Simulation summary

We ran r2SCAN+U on Li6VCl8 (Fm-3m) and found that its average on-site force constant of Li is 24 N/m, its average on-site force constant of V is 161 N/m and its average on-site force constant of Cl is 61 N/m.
We ran DFT-r2SCAN on the O 1s core level of sulphur trioxide (P21/c) (reference: IrO2, in space group 136) and found that its core-level binding energy referenced to the VBM is 529.97 eV, its core-level shift is -0.03 eV, its initial-state core-level shift is -3.00 eV and its relaxation contribution to the binding energy shift is 2.96 eV.
When Ga2(SeO3)3 (P63/m) (at 300 K) is calculated with DFT-r2SCAN, the force from third-order IFCs as % of that from second-order IFCs at classical thermal displacements is 14, the percent 4-phonon contribution to τ⁻¹ of heat-carrying phonons is 7 and the Wigner coherence term as a percentage of total κ_L is 6.
When hole-type charge carriers in Ca2GaGeP (P21/m) is calculated with HSE06 + spin-orbit coupling, the absolute Seebeck coefficient S(T = 600 K) at doping level N = 1e+18 cm⁻³ is 178 uV/K, the absolute Seebeck coefficient S(T = 600 K) at doping level N = 1e+19 cm⁻³ is 244 uV/K and the absolute Seebeck coefficient S(T = 600 K) at doping level N = 1e+20 cm⁻³ is 103 uV/K.
We ran DFT-r2SCAN on alpha-Ca3Al2N4 and found that its energy above the convex hull is 0.0 meV atom⁻¹, its crystal binding energy relative to isolated atoms is 4.96 eV per atom and its density is 3.13 g/cm3. In experiments on Ca3Al2N4 (monoclinic, first polymorph), the density is 3.097 g/cm³ (single crystal, calculated from X-ray cell).
When CaAuIn2 (Cmcm) is calculated with DFT-r2SCAN, the T_c assuming an effective Coulomb repulsion μ* of 0.10 is 0.00 K and the T_c assuming an effective Coulomb repulsion μ* of 0.16 is 0.00 K.
When hole-type charge carriers in TlAs2O6 (P-31m) is calculated with HSE06 + spin-orbit coupling, the largest ratio of power factor to scattering time at 300 K is 20 ×10¹⁰ W/(m K² s), the largest ratio of power factor to scattering time at 600 K is 29 ×10¹⁰ W/(m K² s) and the largest ratio of power factor to scattering time at 900 K is 29 ×10¹⁰ W/(m K² s).
When calcium hexafluoroplatinate (R-3) is calculated with DFT-r2SCAN, the average on-site force constant of Ca is 137 N/m, the average on-site force constant of Pt is 872 N/m and the average on-site force constant of F is 156 N/m.
We ran r2SCAN+U and HSE06 on BaW2O6 (C2/m) and found that its wavenumber of the most intense infrared band is 379 1/cm, its intensity of the strongest IR band is 2243 km/mol, its total IR intensity is 8379 km/mol and its wavenumber of the highest-lying longitudinal polar phonon is 766 1/cm.
When cubic perovskite cesium calcium fluoride is calculated with DFT-r2SCAN, the specific heat at constant volume at 298 K is 0.496 kJ/(kg K).
We ran DFT-r2SCAN on ZnInRhO4 (Imma) (at 300 K) and found that its lattice heat conductivity is 22 W/m-K, its lattice contribution to thermal conductivity in the isotopically pure limit is 22 W/m-K, its phonon thermal conductivity for a grain size of 100 nm is 9.6 W/m-K, its lattice thermal diffusivity α_L is 8.0 mm²/s, its volumetric heat capacity at constant volume is 2.70 MJ/(m³ K) and its heat-capacity-weighted relative anharmonic linewidth (% of phonon frequency) is 0.81.
When rubidium lithium molybdate (Cc) is calculated with DFT-r2SCAN (remark: signs depend on the cell's orientation), the second-order NLO tensor element d33 is -1.45 pm/V, the second-order NLO tensor element d12 is -1.08 pm/V, the second-order NLO tensor element d13 is 0.90 pm/V, the second-order NLO tensor element d31 is 0.76 pm/V, the second-order NLO tensor element d32 is 0.52 pm/V and the second-order NLO tensor element d11 is 0.27 pm/V.
When electrons in MgWO4 (P2/c) is calculated with HSE06 + spin-orbit coupling, the absolute Seebeck coefficient S(T = 600 K) at doping level N = 1e+18 cm⁻³ is -737 uV/K, the absolute Seebeck coefficient S(T = 600 K) at doping level N = 1e+19 cm⁻³ is -539 uV/K, the absolute Seebeck coefficient S(T = 600 K) at doping level N = 1e+20 cm⁻³ is -342 uV/K and the absolute Seebeck coefficient S(T = 600 K) at doping level N = 1e+21 cm⁻³ is -157 uV/K.
We ran r2SCAN + spin-orbit coupling on marcasite iron ditelluride (Pnnm) (remark: The undoped crystal's own electrons and holes change the coefficient by 10 μV/K or more up to 10¹⁹ per cm³ at 600 K and up to 10²⁰ at 900 K, and the second set's often at heavier doping and lower temperature too. Those values hang on the gap, and on giving electrons and holes the same relaxation time. r2SCAN usually makes a gap too narrow) and found that its Seebeck coefficient S (undoped, DOS scattering, 300 K) is 654 uV/K, its Seebeck coefficient S (undoped, DOS scattering, 600 K) is 354 uV/K and its Seebeck coefficient S (undoped, DOS scattering, 900 K) is 237 uV/K.
When C40 niobium disilicide is calculated with DFT-r2SCAN, the temperature coefficient of resistivity at 300 K is 0.41 % per K, the 77 K resistivity is 2.5 μΩ cm, the 8 nm wire resistivity at 300 K along the best of three axes is 33 μΩ cm, the 300 K current-weighted mean free path of conduction electrons is 8.0 nm, the Drude momentum relaxation time at 300 K is 13 fs and the electronic thermal conductivity κ_e at 300 K estimated using the Wiedemann-Franz law is 24 W/m-K.
We ran HSE06 + spin-orbit coupling on electrons in Sr2YTaO6 (I4/m) and found that its largest ratio of power factor to scattering time at 300 K is 19 ×10¹⁰ W/(m K² s), its largest ratio of power factor to scattering time at 600 K is 46 ×10¹⁰ W/(m K² s) and its largest ratio of power factor to scattering time at 900 K is 71 ×10¹⁰ W/(m K² s).
When C2H10Li2N2O8S2 (C2/c) is calculated with r2SCAN+rVV10 (remark: without LO-TO splitting), the ω_max(Γ) is 3273 1/cm.
We ran HSE06 + spin-orbit coupling on mobile electrons in In3HfF7 (Cm) and found that its absolute Seebeck coefficient S(T = 600 K) at doping level N = 1e+18 cm⁻³ is -603 uV/K, its absolute Seebeck coefficient S(T = 600 K) at doping level N = 1e+19 cm⁻³ is -405 uV/K, its absolute Seebeck coefficient S(T = 600 K) at doping level N = 1e+20 cm⁻³ is -211 uV/K and its absolute Seebeck coefficient S(T = 600 K) at doping level N = 1e+21 cm⁻³ is -65 uV/K.
We ran DFT-r2SCAN on Ta3Co5B2 (P4/mbm) and found that its vibrational Helmholtz free energy at 50 K is 47 meV atom⁻¹, its vibrational Helmholtz free energy at 100 K is 45 meV atom⁻¹, its vibrational Helmholtz free energy at 200 K is 33 meV atom⁻¹, its vibrational Helmholtz free energy at 298 K is 11 meV atom⁻¹, its vibrational Helmholtz free energy at 600 K is -96 meV atom⁻¹ and its vibrational Helmholtz free energy at 1000 K is -296 meV atom⁻¹.
When PbCrO(BO3) (Pnma) is calculated with r2SCAN+U, the rms vibrational amplitude of lead along a single axis at T = 298 K is 0.084 angstrom, the rms vibrational amplitude of chromium along a single axis at T = 298 K is 0.064 angstrom, the rms vibrational amplitude of boron along a single axis at T = 298 K is 0.074 angstrom and the rms vibrational amplitude of oxygen along a single axis at T = 298 K is 0.084 angstrom.
When Y3CuSiS7 (P63) is calculated with DFT-r2SCAN, the mean vibrational wavenumber of the Y sublattice is 135 1/cm, the mean vibrational wavenumber of the Cu sublattice is 149 1/cm, the mean vibrational wavenumber of the Si sublattice is 398 1/cm and the mean vibrational wavenumber of the S sublattice is 255 1/cm.
When hole-type charge carriers in Ba2ScTaS6 (P21/c) is calculated with HSE06 + spin-orbit coupling, the largest ratio of power factor to scattering time at 300 K is 19 ×10¹⁰ W/(m K² s), the largest ratio of power factor to scattering time at 600 K is 44 ×10¹⁰ W/(m K² s) and the largest ratio of power factor to scattering time at 900 K is 58 ×10¹⁰ W/(m K² s).
We ran DFT-r2SCAN on AgMgF3 (Pnma) and found that its rms displacement of F along the a axis at 298 K is 0.130 angstrom, its rms vibrational amplitude of F in the b direction at 298 K is 0.121 angstrom and its 298 K rms displacement ⟨u_c²⟩^(1/2) of fluorine atoms is 0.117 angstrom.
When mobile electrons in Ta3Sb(PO4)6 (R3) is calculated with HSE06 + spin-orbit coupling (remark: The electrons are so heavy that they may hop rather than move in bands, which the calculation assumes), the absolute Seebeck coefficient S(T = 300 K) at doping level N = 1e+18 cm⁻³ is -710 uV/K, the absolute Seebeck coefficient S(T = 300 K) at doping level N = 1e+19 cm⁻³ is -512 uV/K, the absolute Seebeck coefficient S(T = 300 K) at doping level N = 1e+20 cm⁻³ is -314 uV/K and the absolute Seebeck coefficient S(T = 300 K) at doping level N = 1e+21 cm⁻³ is -119 uV/K.